rev-vdW-DF2 run on pristine (001) facet of monoclinic-phase ZrO₂, ordered monolayer of the carboxylic acid C5H10O2 (R-COOH → RCOO* + H*, R = butyl, H* on a surface anion), packing density 3.73 molecules/nm², 1 per supercell (remark: this kind of calculation missed its lab check; such changes were mostly too negative; the surface may rebuild to a lower form; includes a rearrangement of the surface) finished: work function change upon coating (vacuum level shift, no band bending) = -1.52 eV
r2SCAN run on an O vacancy with 2 N in place of 2 O beside it near the interface of amorphous HfO2 on amorphous In2O3, 2.4 Å into the amorphous In2O3 from interface 1 (remark: one site in one model; shallow levels aren't counted; the defect moves or rebonds away from this site; a more oxidized form may be more stable) finished: preferred charge state for a Fermi level at the valence band top of amorphous In₂O₃ = 6 e, stable charge state at the CBM of amorphous In₂O₃ = 5 e
RPBE at r²SCAN's lattice run on wurtzite zinc oxide [P6₃mc, No. 186], sodium replacing zinc complexed with copper replacing zinc (NaZn–CuZn), Cs geometry, charge q = -1 finished: ⟨d(Na–O)⟩ over 4 O neighbors of the defect Na = 2.173 Å
harmonic transition-state theory on optB88-vdW//rev-vdW-DF2 run on Hf(NH₃)F₃* → Hf(NH₂)(HF)F₂* on Hf/N-terminated HfN(100) (remark: the same calculation in rev-vdW-DF2 missed its lab check on barriers) finished: log₁₀ of the forward rate constant k_f (s⁻¹) at 200 °C = -4.8, log₁₀ of the forward rate constant k_f (s⁻¹) at 300 °C = -1.7, log₁₀ of the forward rate constant k_f (s⁻¹) at 400 °C = 0.5, log10 k_r (s⁻¹) for the reverse reaction at 300 °C = 12.1
HSE06 on r²SCAN geometries run on amorphous In-Ga-Zn-O (In:Ga:Zn = 2:1:3), O atom (bonded to 1 In and 3 Zn; 3.16 Å from the defect) at interstitial H (charge +1; as a hydroxyl; nearest metals Zn at 2.3 Å, Zn at 2.5 Å, Zn at 2.5 Å, Zn at 2.6 Å and Ga at 2.8 Å) (remark: such values missed their lab check; a learned potential made the glass) finished: ¹⁷O NMR quadrupolar coupling parameter C_Q = -1.66 MHz
PW6B95-D3(BJ)//ωB97X-D3(BJ) run on gas-phase ligand exchange Ni(EtCp)2 + Al(CH3)3 → Ni(EtCp)(CH3) + Al(EtCp)(CH3)2 (remark: not checked against measurements) finished: heat of reaction ΔH at 298 K = 103.6 kJ/mol
DD-PBE0 + transition-state theory with r²SCAN prefactors run on hydrogen interstitial (H_i) in amorphous Ga-Sn oxide with Ga:Sn = 1:1, avg. over sites (remark: a learned potential made the glass; not checked against measurements) finished: log10 of the proton hop rate (s⁻¹) to another O, lowest-barrier hop, charge state +1, 100 °C = 5.0, log10 of the proton hop rate (s⁻¹) to another O, lowest-barrier hop, charge state +1, 250 °C = 7.2, log10 of the proton hop rate (s⁻¹) to another O, lowest-barrier hop, charge state +1, 400 °C = 8.5
r2SCAN run on amorphous oxide of In and Ga in the atomic ratio 1:2, In atom (neighbours O at 2.08, 2.19, 2.19, 2.21, 2.27 and 2.47 Å; nearest metal Ga at 3.12 Å; 3.1 Å from the defect) at interstitial H (charge +1; as a hydroxyl; nearest metals Ga at 2.4 Å, In at 2.6 Å, In at 2.7 Å, In at 2.9 Å and Ga at 3.1 Å) (remark: not checked against measurements; a learned potential made the glass; without the cell's charged background, about 0.2 eV higher per unit of positive charge; with the core hole its sign may differ) finished: initial-state In 1s core-level binding energy shift relative to the In average in the defect-free film = 0.32 eV, initial-state In 1s core-level binding energy shift relative to the same atom in the defect-free structure = 0.25 eV